Calculated properties

compound, symmetry, system, theory, remark, result
In3PAsSb, #8, -, PET-OMat-S (machine-learned potential), -, Debye temperature derived from elastic moduli 230.0 K
Y2InS, #166, -, SOGGA, doubtful, avg. Fermi velocity v_F 4.651 10⁵ m/s
Ra2Mg4Se3S3, #5, -, DFT (r2SCAN), -, formation energy per atom -1.80 eV/atom
PbGe6Si, #156, -, PET-MAD-S 1.6 (machine-learned potential), "metallic, and in good metals electrons carry most of the heat; the lattice part leaves out scattering by electrons, so may be too high", lowest zone-center optical phonon frequency (negative if imaginary) 32.77 cm⁻¹; mean κ_lat (T = 300 K) 13.08 W/mK; 300 K lattice thermal conductivity (LTC) transverse to the c axis 16.61 W/mK; c-axis κ_lat at 300 K 6.013 W/mK; average lattice thermal conductivity of the isotopically pure crystal at 300 K 14.24 W/mK
RbBrCl2, #166, -, PBE0, -, mean atomic volume 32.1 Å³ per atom
Pb4CdSTe4, #166, -, DFT (PBEsol), without LO-TO splitting, highest phonon wavenumber at q = 0 (without LO–TO splitting) 186 cm⁻¹
In2Al2AsSb3, Pmm2, -, DFT (PBEsol), -, calculated E_gap 0.31 eV
Sr6S5Se, #12, +1.5% isotropic strain within the (001) plane, hybrid DFT (HSE06), -, cell parameter a 7.553 angstrom; b lattice parameter 13.08 angstrom; cell parameter along the c axis 7.378 angstrom; crystallographic density D_x 3.708 g/cc; mean distance to the closest neighbouring atom 3.026 angstrom; d_min(Se–first shell) 3.101 angstrom
Mg2Sc6O, #225, -, hybrid DFT (HSE06), -, ν (Hill average) 0.213; longitudinal acoustic velocity (polycrystalline average) 6.554 km/s; polycrystalline transverse sound velocity 3.955 km/s; Debye temperature derived from elastic moduli 472.2 K
GaAl3N4, C2/m, at 8 GPa, DFT (r2SCAN), without LO-TO splitting, highest phonon wavenumber at q = 0 (without LO–TO splitting) 778 cm⁻¹
BTe, #166, -, DD-r2SCANH, -, calculated E_g (direct) 3.315 eV
TeSe3O8, #40, -, MACE-MPA-0+D3(BJ) (machine-learned potential), -, mean atomic volume 15.3 Å³ per atom
ZrTaSeTe3, P3m1, -, r2SCAN+SOC, -, electronic density of states near the Fermi level (within about 0.2 eV) 0.485 states/eV per atom
LiTl4Br3I2, C2/m, -, PET-MAD-S 1.6 (machine-learned potential), -, incompressibility 13 GPa
SrCaSi, P42/mmc, -, PBEsol on HSE06 bands + spin-orbit coupling, -, "electron mobility averaged over all directions at 300 K 87.91 cm² V⁻¹ s⁻¹; ab-plane electron mobility μ_e at T = 300 K 87.29 cm² V⁻¹ s⁻¹; electron mobility parallel to c at 300 K 89.14 cm² V⁻¹ s⁻¹; 300 K hole mobility μ_p, avg. over crystal directions 36.62 cm² V⁻¹ s⁻¹; in-plane (ab) hole mobility at 300 K 26.05 cm² V⁻¹ s⁻¹; μ_h (∥ c, 300 K) 57.75 cm² V⁻¹ s⁻¹"
SrSnS2, #8, -, GLLB-SC, -, average electron effective mass 0.21 mₑ